Calculated properties

crystal & symmetry & case & functional & remark & result \\
\hline
rock-salt MgO & - & migration of the Cl interstitial, q = +1 & DFT (r2SCAN) & - & migration barrier (in all three dimensions) 2.10 eV \\
3C-CSi & - & vacancy-mediated Sb diffusion on the Si sublattice, q = 0, unpaired electrons: 1 & hybrid DFT (HSE06) & this method missed its lab check & migration barrier (in all three dimensions) 5.05 eV \\
ordered zinc-blende As2GaIn & - & migration of the Cr interstitial, q = +1, unpaired electrons: 5 & RPA+ on r2SCAN's orbitals & - & migration barrier (within the (0 0 1) plane) 0.40 eV \\
HfSiO4 & - & Cl migration by the interstitial mechanism, zircon-type, charge -1 & CCSD(T) embedded in RPA+ & In r2SCAN a form with the displaced host atom further from the guest, or the host further rearranged, lies up to 0.6 eV below the lowest compact form; this method missed its lab check & migration barrier (along [0 0 1]) 0.07 eV \\
θ-Al2O3 & - & migration of the Li interstitial, q = +1 & hybrid DFT (HSE06) & - & migration barrier (along [0 1 0]) 0.37 eV \\
bixbyite O3Y2 & - & migration of the As interstitial, q = +3 & hybrid DFT (HSE06) & - & migration barrier (in all three dimensions) 2.05 eV \\
ZrN & Fm-3m & P migration by the vacancy mechanism, rock-salt, on N's site, paired with a vacancy of N & DFT (r2SCAN) & - & migration barrier (in all three dimensions) 3.83 eV; top of the highest hop in which the guest moves 3.83 eV \\
Bi2O3 & P-421c & O migration by the vacancy mechanism, charge: -2, path: the easiest & r2SCAN on a learned potential's paths & - & migration barrier 0.70 eV \\
anatase O2Ti & - & vacancy-mediated Hf diffusion on the Ti sublattice, q = -4 & hybrid DFT (HSE06) & The r2SCAN search in 216 sites also met a path whose top is at only about 2.3 eV & migration barrier (within the (1 0 -1) plane) 2.80 eV; top of the highest hop in which the guest moves 2.80 eV \\
bixbyite In2O3 & - & vacancy-mediated C diffusion on the O sublattice, q = 0 & DFT (r2SCAN) & r2SCAN's barrier changed by -0.36 eV from the smaller supercell to the larger, so it may not be converged in the cell's size & migration barrier (at least along [1 1 1]) 1.94 eV; top of the highest hop in which the guest moves 1.89 eV \\
diamond-cubic Ge & - & migration of the N interstitial, q = +1 & RPA+ on r2SCAN's orbitals & The final single points moved r2SCAN's barrier by -0.13 eV, so it depends on the k-points, or on which electronic state a run finds; r2SCAN's gap at that k-point is only 0.19 eV in one structure, and the RPA is unsure at small gaps & migration barrier (in all three dimensions) 0.67 eV \\
zinc-blende SeZn & - & vacancy-mediated Cl diffusion on the Se sublattice, q = +3 & RPA+ on HSE06's orbitals & The guest and the vacancy have formal charges of one sign, so they may repel, and be kept together only by the definition; this method missed its lab check & migration barrier (in all three dimensions) 1.43 eV \\
HfZrO4 & - & C migration by the interstitial mechanism, ordered ferroelectric, charge +4 & CCSD(T) embedded in RPA+ & this method missed its lab check & migration barrier (along [1 0 0]) 0.93 eV \\
monoclinic HfO2 & - & migration of the C interstitial, q = -2 & RPA+ on r2SCAN's orbitals & this method missed its lab check & migration barrier (within the (1 0 0) plane) 2.04 eV \\
BeO & P63mc & Ta migration by the interstitial mechanism, wurtzite, charge +2, unpaired electrons: 1 & hybrid DFT (HSE06) & - & migration barrier (within the (0 0 1) plane) 1.75 eV \\
α-quartz GeO2 & - & migration of the Ga interstitial, q = +3 & hybrid DFT (HSE06) & - & migration barrier (along [0 0 1]) 0.34 eV \\